Crystal  Space group  System  Theory  Remark  Result
diamond cubic Si  -  In substitutional next to an In substitutional, charge -1, spin 1/2, about D3d symmetry  HSE06  -  spin population summed over all In atoms 0.52 electrons; spin population summed over all Si atoms 0.48 electrons
Ge(110), with one H on each top Ge atom  -  etch step (*Ge)(*GeH)2GeH + H2(g) → (*Ge)(*GeH)GeH2 + *GeH2 (H2 breaking the Ge-Ge chain bond), 1.36 nm² cell  transition-state theory on rev-vdW-DF2//r²SCAN+rVV10  r2SCAN+rVV10 missed its lab check on barriers  log10 of the forward rate per vacant site (s⁻¹) from the gas at a reactant partial pressure of 1 Torr and 25 °C -40.0; log10 of the forward rate per vacant site (s⁻¹) from the gas at a reactant partial pressure of 1 Torr and 250 °C -20.6; log10 of the forward rate per vacant site (s⁻¹) from the gas at a reactant partial pressure of 1 Torr and 600 °C -10.3
amorphous-phase InGaZnO4  -  O atom (bonded to 1 In, 1 Ga and 1 Zn; 3.66 Å from the defect) at an O vacancy (charge 0; the missing O was bonded to 2 In and 1 Ga; nearest metals In at 1.4 Å, Ga at 1.7 Å, In at 2.2 Å, Ga at 3.7 Å and Ga at 3.7 Å)  r²SCAN  not checked against measurements; a learned potential made the glass; with the core hole its sign may differ  O 1s binding energy shift in the initial-state approximation, relative to the O mean in the pristine film -0.24 eV; initial-state ΔBE(O 1s) vs. the same atom without the defect 0.00 eV
amorphous SiO2 surface bearing 4.1 OH groups per nm²  -  reaction O-[C4H12NSi]* + MoO2Br2 → O-MoOBr2(O[C4H12NSi])* at a full inhibitor layer of bis(dimethylamino)dimethylsilane (bound by SiMe2(NMe2)2 + H* → SiC4H12N* + C2H7N; 2.1 per nm²), 1.45 nm² cell, gas at 10 Pa  transition-state theory on optB88-vdW//r²SCAN+rVV10  not checked against measurements; one patch of a glass that a learned potential made; the product can fall back, so it assumes a further step that takes 1 s; the slab has a lower form; with estimated vibrations  lg(r_net / s⁻¹) per site, competing pathways excluded, T = 250 °C -11.3; lg(r_net / s⁻¹) per site, competing pathways excluded, T = 400 °C -12.0; lg(r_net / s⁻¹) per site, competing pathways excluded, T = 550 °C -12.4
wurtzite GaN  P63mc  B on Ga's site next to interstitial N, in its lowest form at each charge  r²SCAN  not checked against measurements  defect relaxation volume for q = 0 -1.4 Å^3; dE_f/dε for biaxial strain in the (001) plane, tension positive, q = 0 -52 meV/%; strain derivative of the defect formation energy for uniaxial stress along [100] (tensile strain positive), charge state 0, minimum over defect orientations -71 meV/%; strain sensitivity of the defect formation energy under [100] uniaxial tensile stress, signed maximum over orientations (q = 0) 89 meV/%
isolated neutral C–Rb atom pair  -  lowest electronic state found, classical scattering by the repulsive part of the potential, by centre-of-mass energy  scalar-relativistic Hartree-Fock  not checked against measurements  transport cross section at 100 eV 2.64 Å²; transport cross section at 300 eV 1.47 Å²; transport cross section at 1000 eV 0.648 Å²; transport cross section at 3000 eV 0.275 Å²
Co adatom on Mo(100)  -  -  PBEsol  functionals disagree on its spin  d_min(adatom–Mo) at the lowest-energy adsorption site 2.42 angstrom; zad − z_top(clean) at the lowest-energy site 0.94 angstrom; Bader charge q in the most favorable site -0.60 e; absolute Hirshfeld spin moment of the adatom at its most stable site 0.00 μB
N_O in amorphous In-Ga-Zn-O (In:Ga:Zn = 1:2:1)  -  -  r²SCAN  a learned potential made the glass; not checked against measurements, and a related check on crystals missed; a single hole may be bound too weakly  standard deviation of the (+1/0) charge transition level over sites 0.49 eV; standard deviation of the (0/-1) charge transition level over sites 0.36 eV; RMS deviation of E(+1/0) − EV from its site average 0.48 eV; RMS deviation of E(0/-1) − EV from its site average 0.39 eV